DFT results

monoclinic arsenic(III) selenide (C2/m), Bi atom occupying a Se lattice site (Bi_{Se}), on the 4i site with 3 As neighbours at a mean 2.58 Å by r2SCAN+rVV10 → distance from the Bi atom to its nearest neighbour, Se (charge +3) 2.77 Å, displacement of the Bi atom from the lattice site (charge +3) 1.13 Å, distance from the Bi atom to its nearest neighbour, Se (charge +1) 2.70 Å, displacement of the Bi atom from the lattice site (charge +1) 0.88 Å, distance from the Bi atom to its nearest neighbour, As (charge -1) 2.79 Å, displacement of the Bi atom from the lattice site (charge -1) 0.44 Å